Calculated properties

monoclinic ZrO2 in P21/c, N on O's site, on the O site with 3 Zr neighbours at a mean 2.09 Å, net spin 0 μB at charge +1 and 1 μB at charge 0; HSE06 (remark: one charge is never the lowest (negative U); a lower electronic state was found; one vibration describes it poorly; from an extrapolated curve; such barriers missed their lab check, and real ones can be far lower); classical thermal barrier for electron capture from the 1D configuration-coordinate model, starting charge state +1: 0.04 eV; Marcus electron-capture barrier, q = +1: 0.00 eV
hydroxylated α-Al2O3(0001) slab carrying 15.3 bridging OH groups per square nanometer of surface, O atom (in AlHO; bonded to H and Al) of the adsorbed product of the step (O)2AlCl* + H2O → (O)2Al(OH)* + HCl (earlier: AlCl3 monomer binds at O-H and loses Cl as HCl, then the grafted group loses Cl as HCl to another O-H), adsorption density 0.73 nm⁻²; HSE06 ΔSCF on r²SCAN+rVV10 geometries (remark: its lab check passed, but had no case like this; the product may have lower forms); O 1s core-level binding energy (CLBE, from the surface's pre-adsorption vacuum level, aligned to one measured peak): 535.42 eV; O 1s CLS relative to the substrate component: 1.27 eV
a shorted capacitor of polar (Pca21) Hf0.5Zr0.5O2 (001) between W(110) electrodes, 8 cation planes thick, ordered alloy, bcc W strained to fit the film, abrupt single-domain model, polarization counted from cubic fluorite, with 1/2 O removed for each outermost cation at its top interface, at the top electrode; TASK on r²SCAN+rVV10 geometries (remark: the same calculation in r2SCAN+rVV10 missed its lab check; includes any change in the interface's bonding); Φ_n(P away from electrode) − Φ_n(P toward electrode): 0.46 eV
alpha-quartz silica, oxygen divacancy, spin-polarized, total moment 1 μB at charge state +1 and 0 μB at charge state 0, not the lowest-energy structure but a metastable one at charge state 0; HISS (remark: one charge is never the lowest (negative U); such barriers missed their lab check, and real ones can be far lower); classical thermal barrier for electron capture from the 1D configuration-coordinate model, starting charge state +1: 0.54 eV; Marcus electron-capture barrier, q = +1: 0.44 eV